According to PBEsol, Gd2Cu2AlGa5 in Amm2 (remark: doubtful) has a spin polarisation in the vicinity of the Fermi level of -21.97 %. According to r²SCAN+D3(BJ), TiSe$_5$ (titanium selenide) in Cmcm has a d$_{max}$ from Ti to its first coordination shell of 2.651 angstrom. According to PET-OMat-S (machine-learned potential), RuNi$_4$Si$_5$ (ruthenium nickel silicide) in Cmmm has a lowest optical-branch frequency at the BZ center (negative for an imaginary mode) of -69.47 1/cm. At the r2SCAN level, intermetallic TiNbNi$_2$Al$_4$ in Pmm2 shows a density ρ of 5.304 g/cm³, an average nearest-neighbor distance ⟨d$_{NN}$⟩ of 2.533 angstrom, an a of 2.955 angstrom, a b-axis length of 4.313 angstrom, a unit-cell edge length c of 8.995 angstrom and an average of the 12 shortest interatomic distances from the Nb site of 2.825 angstrom. According to LDA+SOC, intermetallic TaPd in R$\bar{3}$m has an enthalpy of formation of -0.16 eV per atom. At the PET-MAD-S 1.6 (machine-learned potential) level, intermetallic Ta$_7$Cu$_6$ in R$\bar{3}$m shows a C44 of 74.96 GPa, a ν$_{VRH}$ of 0.291, a longitudinal sound velocity v$_l$ (polycrystalline) of 4.439 km/s, a polycrystalline transverse sound velocity of 2.408 km/s and a θ$_D$ from the mean sound velocity of 325.1 K. According to HSE06, SrZnGe$_2$O$_6$ in R$\bar{3}$ has a computed E$_{gap}$ of 4.81 eV. At the HISS level, Lu$_2$Cu$_2$SrPbS$_6$ in Amm2 (+1.5% uniaxial strain along [100], other dimensions held) shows a computed E$_{gap}$ of 2.91 eV.